DFT results

compound & system & theory & remark & defect formation energy E_f for q = 0 [eV] & defect formation energy E_f for q = -1 [eV] \\
\hline
interstitially incorporated O close to where the HfO2/SiO2 stack meets a strained Si0.5Ge0.5(001) layer pseudomorphic to Si & 0.8 Å into the amorphous SiO2 from interface 1, the upper (001) face of Si0.5Ge0.5 against SiO2, bonded to 2 Si at charge 0, bonded to 2 Si at charge -2, Fermi level at the VBM of Si0.5Ge0.5, against O2 molecules & DFT-r2SCAN & one site in one model; its rebonding leaves an atom further out short of a bond; not converged with the cell's size; not checked against measurements & -2.64 & -2.26 \\